Simulation summary

tetragonal Ni7GaAs2 (space group I4/mmm), P on the As site (P_As), 1-in-10 replacement by r²SCAN => lattice constant a 3.636 Å, lattice constant c 18.49 Å, mean distance from the doped site to its 8 nearest neighbours 2.243 Å, change in volume per atom -0.745 %
trigonal SnNb2MoS8 (space group P3m1), neutral vacancy on the S sublattice (V_S) (site 1 of 8), periodic cell with 36 atoms by r²SCAN => density of states within about 0.4 eV of the Fermi level 0.231 states/eV per atom, spin polarisation near the Fermi level -23.63 %, net spin moment of the cell 2.332 μB, largest spin moment on one atom 0.481 μB
trigonal CsRbPtC2 (space group P3m1), (11-20) surface plane, 8.2 Å thick layer by HLE17 => electron affinity 1.90 eV
monoclinic Tl2PbHfSe4 (space group C2/c), neutral native Hf interstitial (Hf_i), 32-atom cell, chemical potentials of the pure elements by TM (remark: doubtful: it includes the strain energy of another functional's geometry) => formation energy 2.20 eV